Computed values

Crystal & Space group & System & Theory & Remark & Result \\
\hline
Rh & Fm-3m & step along [1-10] on the (110) surface, unreconstructed, one layer high, from the vicinal (3 3 -1) surface with terraces 5.7 Å wide & DFT (PBEsol) & - & lowering of the step energy by relaxation (per period) -6 meV; number of missing neighbours per period (within 3.20 Å, beyond the terraces') 0.00; step period 2.67 Å; step height 1.33 Å \\
a Ge dangling bond (backed by three Ge) near the interface of HfO2 on Ge(001) & - & 0.6 Å into the Ge from interface 1, the upper (001) face of Ge against HfO2, total charge 0, reaction: Ge-H → H in one of that atom's back bonds & RPBE & one path at one site in one model; the bonds that change differ from those named; not checked against measurements & energy of the transition state relative to the neutral passivated site alone 0.26 eV; energy of the final state relative to the neutral passivated site alone 0.18 eV \\
rutile tin dioxide & P4_2/mnm & Ga–Sb defect pair (Ga_Sn–Sb_Sn), most stable geometry for each charge state & HSE06 hybrid DFT & the pair may not be bound; its two charges lie on unlike sites or axes; not checked against measurements & transition level above valence band (+2/+1) 0.02 eV; pressure coefficient of the transition level's height above the valence band (+2/+1) -12 meV/GPa; pressure coefficient of the transition level's depth below the conduction band (+2/+1) 67 meV/GPa \\
gaseous Si(OH)3 & - & name: trihydroxosilicon & binary-encounter-Bethe (BEB) theory on Hartree-Fock orbitals with an ωB97M-V threshold & this method missed its lab check & peak total electron-impact ionization cross section 7.79 Å² \\
tungsten disilicide & I4/mmm & paired W and Si vacancies & DFT (PBEsol) & the same calculation in r2SCAN missed its lab check on diffusion in compounds; a lower path may exist; may not be converged with the cell's size & activation energy of diffusion, formation plus migration (in the basal plane, stoichiometric crystal at 300 °C) 7.64 eV; activation energy of diffusion, formation plus migration (along c, stoichiometric crystal at 300 °C) 9.11 eV \\
F on O's site in amorphous In-Ga-Zn oxide (In:Ga:Zn = 3:1:1) & - & charge +1, as a fluoride ion, with F bonded to Ga at 1.97 Å, In at 2.29 Å, In at 2.52 Å, In at 2.61 Å & r2SCAN meta-GGA & a learned potential made the glass & highest harmonic wavenumber of the defect's atoms, with the host held 372 cm-1; Bader charge of that F -0.81 e \\
NbB2 & P6/mmm & Pt migration by the interstitial mechanism & r2SCAN meta-GGA & - & magnetic moment of Pt (in the lowest state) 0 μB; relaxation volume (in the lowest state) 25.6 Å³; shortest Pt-B distance (in the lowest state) 2.02 Å \\
monoclinic zirconia & P2_1/c & Zn replacing Zr (Zn_Zr), charge -1, spin 1/2, about C1 symmetry, nucleus: O with 2 Zr at 2.08 to 2.13 Å and 1 O at 2.39 Å, with the most spin & r2SCAN on HSE06 geometries & this charge is never the stable one; in a test radical the isotropic part was over 25% off the all-electron value & isotropic ¹⁷O hyperfine coupling a -83.9 MHz; axial ¹⁷O hyperfine coupling b (A∥ = a + 2b) -107 MHz \\
the reaction SiBr3Cl* → SiBr2Cl* + Br* on Si-terminated hexagonal MoSi2(10-11) & - & - & optB88-vdW//rev-vdW-DF2 & not checked against measurements; the surface itself rearranges & reaction energy (each species adsorbed separately) -0.98 eV \\
amorphous In2O3 & - & O atom (of a hydroxyl; neighbours In at 2.11 Å (which has 6 O), In at 2.20 Å (6 O), In at 2.33 Å (6 O); H at 0.974 Å; 0.97 Å from the defect) at interstitial H (charge +1; as a hydroxyl; nearest metals In at 2.5 Å, In at 2.6 Å, In at 2.6 Å, In at 3.0 Å and In at 3.4 Å), 1 eV broadening, energy scale calibrated to ZnO's measured peak & r2SCAN with a full core hole & such values missed their lab check; a learned potential made the glass & onset of the O K-edge absorption (where the cross-section reaches 0.25 Mb) 534.00 eV; centroid of the O K-edge absorption (over 528 to 548 eV) 539.21 eV; peak energy of the O K-edge absorption (1st of 2 peaks) 536.3 eV; peak energy of the O K-edge absorption (2nd of 2 peaks) 541.8 eV \\
hexagonal gallium nitride & - & Mn–S defect pair (Mn_Ga–S_N), spin-5/2 center with charge 0, near-Cs symmetry & DD-PBE0 on HSE06 geometries & - & net spin on all the Ga atoms 0.13 electrons; net spin on all the Mn atoms 4.46 electrons; net spin on all the N atoms 0.32 electrons; net spin on all the S atoms 0.08 electrons \\
unmodified titanium (0001) & - & ordered monolayer of the thiol C6H6S (R-SH → RS* + ½ H2, R = phenyl), coverage 3.37 molecules nm⁻², 1 per surface cell & BEEF-vdW on rev-vdW-DF2 geometries & not checked against measurements; r2SCAN+rVV10's magnetism here may be an artefact; a ring has leant over, and binds through its carbons; without spin, though the layer may be magnetic & reaction energy per molecule (from the uncoated surface and the gas, negative if favourable) -2.83 eV \\
antipolar o-HfO2 (Pbca) with 9.38% of cation sites occupied by Sc and 9.38% by V & - & fully relaxed, single Hf26Sc3V3O64 SQS & DFT (PBEsol) & not checked against measurements & energy relative to the polar Pca21 phase 7.1 meV per formula unit \\
Co_4/θ-TaN(0001) with 1 ML NH occupying the next N sites & - & - & DFT (PBEsol) & an idealized termination; the same calculation in r2SCAN+rVV10 missed its lab check; reactions weren't searched for, so a lower one may exist & energy of a form that breaks surface bonds, relative to the lowest intact form -1.78 eV \\
InSe monolayer, free-standing, with one top-side Se point vacancy and one Ca atom & - & initial adsorption site, atom arriving from below & r2SCAN+rVV10 & this method missed its lab check & height above the sheet's mid-plane -4.17 Å \\
non-crystalline In–Ga–Zn oxide with [In]:[Ga]:[Zn] = 4:1:1 & - & O atom (bonded to 3 In; 2.85 Å from the defect) at an O vacancy holding one H (charge -1; as H on metal; the missing O was bonded to 4 In; nearest metals In at 1.6 Å, In at 2.0 Å, In at 2.3 Å, In at 2.7 Å and In at 3.8 Å) & HSE06 on r2SCAN geometries & such values missed their lab check; a learned potential made the glass; it may ionize in a larger cell; metals trap two of the electrons, and in HSE06 such forms are almost never as stable as charge +1 & quadrupole coupling C_Q of ¹⁷O 4.88 MHz \\